Simulation summary

At the DFT (r2SCAN) level, the (10-13) surface of CrLiTe2 [P-3m1] shows a surface energy of 0.4 J/m2. At the DFT (r2SCAN) level, the (0001) surface of Sc8In23MoS48 [R3] shows a surface energy of 0.3 J/m2. According to DFT (r2SCAN), the (210) surface of Y7LaN8 [Fm-3m] has a surface energy of 1.6 J/m2. At the DFT (r2SCAN) level, the (112) surface of Ni6Y2TbB6C3 [I4/mmm] (nonmagnetic calculation) shows a surface energy of 1.8 J/m2. According to DFT (r2SCAN), the (100) surface of AlInO3 [C2/m] has a surface energy of 0.6 J/m2. According to DFT (r2SCAN), the (20-21) surface of YHf2 [P6/mmm] has a surface energy of 1.6 J/m2. At the DFT (r2SCAN) level, the (20-1) surface of Ta2La2C3 [C2/m] shows a surface energy of 1.5 J/m2. At the DFT (r2SCAN) level, the (010) surface of TaTiB3 [Cmcm] shows a surface energy of 4.0 J/m2. At the r²SCAN+rVV10 level, the (120) surface of ordered Hf0.5Ti1.5N [Amm2] shows a surface energy of 2.6 J/m2. According to DFT (r2SCAN), the (11-1) surface of MgGeV2O8 [C2/m] has a surface energy of 0.8 J/m2. At the DFT (r2SCAN) level, the (21-37) surface of Cu6Si [R-3m] shows a surface energy of 1.5 J/m2. According to DFT (r2SCAN), the (111) surface of BeAl2GeN4 [I-42m] (remark: may be polar) has a surface energy of 3.0 J/m2.